Computed values

shorted metal-ferroelectric-metal structure of Pca2_1 Hf0.5Zr0.5O2(001) with W(110) as top and bottom electrodes, 8 cation planes thick, ordered alloy, bcc W strained to fit the film, abrupt single-domain model, polarization counted from cubic fluorite, with Ta in place of all the outermost cations and 1/2 O added for each outermost cation at its top interface, polarized away from the top interface; PBEsol with a finer k-mesh on r2SCAN+rVV10 geometries (remark: the same calculation in HSE06 missed its lab check); conduction-band offset from the electrode Fermi level (P away from the interface) 1.69 eV; EC − EF at the interface that the polarisation points towards 1.71 eV; depth of the valence-band maximum below the electrode Fermi level (P away from the interface) 2.40 eV; hole barrier Φh at the interface with positive bound polarization charge 2.37 eV
short-circuited thin-film capacitor of (001)-oriented P4mm BaTiO3 contacted by the SrO planes of two SrRuO3(001) electrodes, 17 cation planes thick, ending in TiO2, at -2.2% biaxial strain, cubic perovskite SrRuO3 strained to fit the film, abrupt single-domain model; r2SCAN+rVV10 (remark: the same calculation in HSE06 missed its lab check; sensitive to spin; a band edge is near the Fermi level in r2SCAN+rVV10, so carriers may spill into the film); conduction-band offset from the electrode Fermi level (P away from the interface) 1.39 eV; EC − EF at the interface that the polarisation points towards 0.11 eV; depth of the valence-band maximum below the electrode Fermi level (P away from the interface) 0.88 eV; hole barrier Φh at the interface with positive bound polarization charge 2.16 eV